We ran PET-OMAD-S (machine-learned potential) on a Cd-on-Al substitution in Ti₃Al (Pm3̄n) (1-in-8 replacement) and found that its ΔE_sub is 0.84 eV.